DFT results

Formula, Space group, Case, Theory, Remark, ³³S Fermi contact hyperfine coupling [MHz], ³³S axial hyperfine coupling constant b (where A∥ = a + 2b) [MHz]
cubic C, "Fd3̄m, No. 227", "(S_{C} + S_{C}) complex, charge -1, spin 1/2, about Cs symmetry, nucleus: S with 5 C at 1.79 to 1.92 Å and 1 S at 2.35 Å, part of the defect, 2.35 Å from the atom with the most spin", r2SCAN on HSE06 geometries, the isotropic part lacks core polarization, 87.0, 2.96
hexagonal GeO₂, -, "S_{O}, charge +1, spin 1/2, about C1 symmetry, nucleus: S with 2 Ge at 2.26 to 2.28 Å, part of the defect and with the most spin", r2SCAN on HSE06 geometries, "a lower, rearranged state exists; the isotropic part lacks core polarization", 52.0, 76.9